r²SCAN predicts that SrY2MnN4 in Cmcm has a maximum ρλ over the transport axes of 521 ×10⁻¹⁶ Ω m². r²SCAN predicts that CePdSn in Pnma has a maximum ρλ over the transport axes of 31.7 ×10⁻¹⁶ Ω m².